Formula	Case	Theory	Remark	+5/+4 trap level above the In0.5Ga0.5As valence band edge [eV]	+5/+3 trap level above the In0.5Ga0.5As valence band edge [eV]	+4/+3 trap level above the In0.5Ga0.5As valence band edge [eV]	+3/+1 trap level above the In0.5Ga0.5As valence band edge [eV]	+2/+1 trap level above the In0.5Ga0.5As valence band edge [eV]
near-interface As vacancy complexed with 2 H atoms at Al2O3/cation-terminated In0.5Ga0.5As(001)	2.0 Å from interface 1 into the In0.5Ga0.5As, whose upper (001) face is cation-terminated and abuts Al2O3	DFT (r2SCAN)	one site in one model; one charge is only metastable; the passivant doesn't stay bonded at the defect; includes a wider rearrangement of the stack; its depth differs with its charge; the same calculation in HSE06 missed its lab check	-0.29	-0.69	-1.08	-0.15	-0.48